LaNi2Al3 (space group Cmcm) by r2SCAN meta-GGA → resistivity × MFP, worst axis 25.0 ×10⁻¹⁶ Ω m²
Y$_2$Ti$_4$Al$_3$N$_3$ (space group C2/c) by r2SCAN meta-GGA → resistivity × MFP, worst axis 41.5 ×10⁻¹⁶ Ω m²
ScHf3Rh4 (space group Pmmm) by r2SCAN meta-GGA → resistivity × MFP, worst axis 13.2 ×10⁻¹⁶ Ω m²
Tl$_3$AgMn$_2$Se$_6$ (space group C2/m) by r2SCAN meta-GGA → resistivity × MFP, worst axis 33.3 ×10⁻¹⁶ Ω m², spin polarisation of the current 62 %
Zn$_6$Ga$_8$Al (space group P-31m) by r2SCAN meta-GGA → resistivity × MFP, worst axis 10.5 ×10⁻¹⁶ Ω m²
La5Ga2Ge5 (space group C2/m) by r2SCAN meta-GGA → resistivity × MFP, worst axis 46.6 ×10⁻¹⁶ Ω m²
Ti$_3$CS (space group Cmcm) by r2SCAN meta-GGA → resistivity × MFP, worst axis 29.1 ×10⁻¹⁶ Ω m²
BaPdPtBi$_2$ (space group P2$_1$/m) by r²SCAN+rVV10 → resistivity × MFP, worst axis 48.8 ×10⁻¹⁶ Ω m²